Computed values

r²SCAN run on Sc₄ZnSe₂S (P2/m) finished: mean Bader basin volume (Zn) = 27.7 Å³, mean Bader basin volume (Sc) = 11.6 Å³, mean Bader basin volume (Se) = 28.9 Å³, mean Bader basin volume (S) = 26.0 Å³
r2SCAN+rVV10 run on Sn₄InTe₅ (R3̄m) finished: mean Bader basin volume (In) = 24.0 Å³, mean Bader basin volume (Sn) = 25.5 Å³, mean Bader basin volume (Te) = 37.1 Å³
r²SCAN run on Y2Ni3Si5 (Ibam) finished: mean Bader basin volume (Y) = 14.2 Å³, mean Bader basin volume (Ni) = 14.5 Å³, mean Bader basin volume (Si) = 15.4 Å³
r²SCAN run on EuRa₆Cl₂F₁₂ (P6̄) finished: mean Bader basin volume (Ra) = 27.2 Å³, mean Bader basin volume (Eu) = 19.3 Å³, mean Bader basin volume (Cl) = 32.5 Å³, mean Bader basin volume (F) = 15.4 Å³
r²SCAN run on PtDyGe (Pnma) finished: mean Bader basin volume (Dy) = 15.7 Å³, mean Bader basin volume (Pt) = 24.4 Å³, mean Bader basin volume (Ge) = 17.6 Å³
r2SCAN+rVV10 run on DyPmRb₂Se₄ (P2/m) finished: mean Bader basin volume (Rb) = 28.2 Å³, mean Bader basin volume (Pm) = 19.3 Å³, mean Bader basin volume (Dy) = 16.8 Å³, mean Bader basin volume (Se) = 38.6 Å³
r²SCAN run on IrSc₂Si₃ (Cm) finished: mean Bader basin volume (Sc) = 10.8 Å³, mean Bader basin volume (Ir) = 25.1 Å³, mean Bader basin volume (Si) = 16.9 Å³
r2SCAN+rVV10 run on Rb2PdHBr6 (C2/m) finished: mean Bader basin volume (Rb) = 28.6 Å³, mean Bader basin volume (Pd) = 15.4 Å³, mean Bader basin volume (H) = 3.7 Å³, mean Bader basin volume (Br) = 34.2 Å³
r²SCAN run on Mg4In3Al (P4/mmm) finished: mean Bader basin volume (Mg) = 7.6 Å³, mean Bader basin volume (In) = 37.3 Å³, mean Bader basin volume (Al) = 33.4 Å³
r²SCAN run on ZnSrSi₂ (Cmcm) finished: mean Bader basin volume (Sr) = 18.6 Å³, mean Bader basin volume (Zn) = 16.3 Å³, mean Bader basin volume (Si) = 23.7 Å³
r²SCAN run on In₂ZnPt₂NiZr₃ (Amm2) finished: mean Bader basin volume (Zr) = 14.1 Å³, mean Bader basin volume (Ni) = 15.8 Å³, mean Bader basin volume (Pt) = 25.1 Å³, mean Bader basin volume (Zn) = 14.9 Å³, mean Bader basin volume (In) = 19.9 Å³
r²SCAN run on K₄UO₁₀P₂ (P4₂/nmc) finished: mean Bader basin volume (K) = 20.2 Å³, mean Bader basin volume (U) = 14.7 Å³, mean Bader basin volume (P) = 2.9 Å³, mean Bader basin volume (O) = 17.6 Å³
r2SCAN+rVV10 run on RbTl2InCl4 (P2/m) finished: mean Bader basin volume (Rb) = 27.6 Å³, mean Bader basin volume (Tl) = 32.6 Å³, mean Bader basin volume (In) = 31.8 Å³, mean Bader basin volume (Cl) = 34.2 Å³
r2SCAN+U run on ULiCsBr₆ (P3̄1c) finished: mean Bader basin volume (Cs) = 40.4 Å³, mean Bader basin volume (Li) = 4.1 Å³, mean Bader basin volume (U) = 20.3 Å³, mean Bader basin volume (Br) = 42.2 Å³
r²SCAN run on IrNi₂Hf₃ (Cmmm) finished: mean Bader basin volume (Hf) = 13.6 Å³, mean Bader basin volume (Ni) = 17.3 Å³, mean Bader basin volume (Ir) = 22.8 Å³
r2SCAN+U run on K2NiPd3F12 (P1) finished: mean Bader basin volume (K) = 21.5 Å³, mean Bader basin volume (Ni) = 8.7 Å³, mean Bader basin volume (Pd) = 13.2 Å³, mean Bader basin volume (F) = 14.8 Å³